Computed values

Formula & Space group & Case & Method & Remark & Result & lab value \\
\hline
rhombohedral Hf2Pb3C3Sn2 & R3m, No. 160 & at 2 GPa & LDA & - & relative volume variation -1.977 % & - \\
orthorhombic LiInOTe & Pmm2, No. 25 & (001) biaxial strain, ε = -1.5% & PBE & - & lowest optical phonon frequency at Γ (imaginary shown as negative) 58.12 1/cm & - \\
orthorhombic TiMoB3 & Cmcm, No. 63 & - & SevenNet-0 (machine-learned potential) & - & B0 273 GPa & - \\
α-wolfram & - & - & r2SCAN & - & DOS within ~0.2 eV of EF 0.393 states/eV per atom; mean Fermi speed 8.689 10⁵ m/s; GH 159.9 GPa; Young's modulus (Voigt–Reuss–Hill average) 411.3 GPa; single-crystal elastic constant C11 552.6 GPa; single-crystal elastic constant C12 204.7 GPa & shear modulus 160.6 GPa (293 K), Young's modulus 390 GPa (fiber), C11 501 GPa (bcc, single crystal, 298 K), C12 198 GPa (bcc, single crystal, 298 K) \\
tetragonal YCd4SbO4 & P4/mmm, No. 123 & - & PET-OMAD-S (machine-learned potential) & - & atomic volume 17.5 A^3/atom & - \\
Tl2CO3 & C2/m & +4.5% biaxial strain in the (010) plane & mBJ & doubtful & hole eff. mass (directional harmonic avg.) 1.681 m_e & - \\
gallium monotelluride & - & isolated sheet, at the lattice parameters of GaSe & HSE06@PBE & - & electron affinity χ 3.31 eV & - \\
trigonal Co2NiSi6 & P-3m1, No. 164 & uniaxially strained by -1.2% along [0001] & PBE & - & computed E_gap 0.00 eV & - \\
orthorhombic Ti2Hf3Nb2C7 & Imm2, No. 44 & (001) biaxial strain, ε = -0.75% & PBEsol & - & a-axis lattice constant 3.143 angstrom; cell parameter along the b axis 4.448 angstrom; c-axis lattice parameter 22.21 angstrom; volumetric mass density 9.638 g/cm3; avg. NN distance rNN 2.202 angstrom; distance from carbon to the closest atom in its first coordination shell 2.158 angstrom & - \\
trigonal ordered W0.5Mo0.5Se2 & P-3m1, No. 164 & at 1.5 GPa & rev-vdW-DF2 & - & hole eff. mass (directional harmonic avg.) 0.942 m_e & - \\
monoclinic In3Al2P3As2 & Cm, No. 8 & (001) biaxial strain, ε = -0.75% & PBEsol & doubtful & hole eff. mass (directional harmonic avg.) 0.183 m_e & - \\
monoclinic YScIn2N4 & P2/m, No. 10 & uniaxially strained by +0.5% along [100] & PBEsol & - & a-axis lattice constant 5.618 angstrom; cell parameter along the b axis 3.323 angstrom; c-axis lattice parameter 5.762 angstrom; volumetric mass density 6.905 g/cm3; avg. NN distance rNN 2.303 angstrom; distance from yttrium to the closest atom in its first coordination shell 2.337 angstrom & - \\
tetragonal Sc2InGaN4 & I4/mmm, No. 139 & (001) biaxial strain, ε = -1.5% & MACE-MPA-0 (machine-learned potential) & - & atomic volume 11.3 A^3/atom & - \\
Bi2Sb2SeTe5 & - & isolated sheet, uniaxial Δa/a0 = +1.5%, with a the shortest lattice vector & PBEsol & - & computed E_gap 0.59 eV & - \\
Zn2CdHgTe4 & P-42m & - & HSE06@PBE & - & computed smallest valence-to-conduction band gap at the same k-point 1.055 eV & - \\
tetragonal PbTiO3 & P4mm & - & GLLB-SC & - & hole eff. mass (directional harmonic avg.) 0.596 m_e & - \\